Task: estimate the PET-OMat-S+D3(BJ) (machine-learned potential) result for rhombohedral ordered Cd0.8Hg0.2S in R3m, rhombohedral.
Answer: lowest optical phonon at the zone centre (negative if imaginary) 22.44 cm⁻¹

Q: What does DFT (PBE) give for a slab cut parallel to the (10-10) plane of zinc telluride (approx. thickness 11 Å, O instead of the outermost Te)?
A: The electron affinity is 4.54 eV.

Q: What does SevenNet-l3i5+D3(BJ) (machine-learned potential) give for a neutral Ga vacancy in a sheet of InGaSSe (36-atom cell, from the pure elements)?
A: The formation energy is 1.59 eV.

Q: What does DFT (PBE) give for a neutral Hf vacancy in hafnon (hafnium silicate) (supercell of 36 atoms)?
A: The largest spin moment on one atom is 0.410 μB.

Task: estimate the AM05 result for a neutral Ga vacancy in orthorhombic GaN4Sc2Y in Pmmm, orthorhombic (32-atom simulation cell, with respect to the elemental phases) (remark: doubtful: it includes the strain energy of another functional's geometry).
Answer: formation energy 5.75 eV

Q: What does DFT (r2SCAN) give for substitutional Co on the Ni site (next to 3 Au, 1 Cu, 6 Ni and 4 Sn) in rhombohedral AuCuNi4Sn2 in R-3m, rhombohedral (6.25% Co-doped)?
A: The lattice constant a is 4.246 Å, the lattice constant c is 21.05 Å, the mean distance from the doped site to its 14 nearest neighbours is 2.800 Å and the change in volume per atom is -0.110 %.

Q: What does rev-vdW-DF2 give for Cl substituting for S (site 1 of 2) in ZnPS3 in C2/m (1 in 18)?
A: The lattice constant a is 5.992 Å, the lattice constant b is 10.48 Å, the lattice constant c is 6.686 Å and the change in volume per atom is 1.255 %.

Task: estimate the DFT (PBEsol) result for substitutional Al on the In site in cubic AuGaIn in F-43m, cubic (1 in every 8 substituted) (remark: doubtful).
Answer: density of states within about 0.4 eV of the Fermi level 0.299 states/eV per atom

Q: What does DFT (PBE) give for beta-cesium chromium trichloride (010) (slab thickness = 14.2 Å) (remark: not the ground state)?
A: The work function is 3.49 eV.

Task: estimate the DFT (r2SCAN) result for half-Heusler GaLiSi.
Answer: Poisson's ratio (Hill average) 0.183, longitudinal speed of sound in a polycrystal 6.264 km/s, transverse speed of sound in a polycrystal 3.904 km/s and elastic Debye temperature 499.9 K

Task: estimate the MACE-MPA-0 (machine-learned potential) result for a neutral C vacancy in Si4CGe3 in Amm2 (32-atom cell, from the pure elements).
Answer: formation energy 0.79 eV

Task: estimate the DFT (PBEsol) result for neutral antisite Mo on the Te sublattice in a sheet of molybdenum ditelluride (supercell of 36 atoms) (remark: doubtful).
Answer: ionization potential 4.30 eV